DFT results

At the r²SCAN+U level, Cs₂Ac₂PuO₆ [C2/m, #12] shows an occupation n_5p per Cs atom of 5.9, a mean energy of the filled cesium 5p states measured from the valence band edge of -8.76 eV, an occupation n_6d per Ac atom of 1.1, a mean energy of the filled actinium 6d states measured from the valence band edge of -2.58 eV, an occupation n_5f per Ac atom of 0.4 and a mean energy of the filled actinium 5f states measured from the valence band edge of -2.02 eV.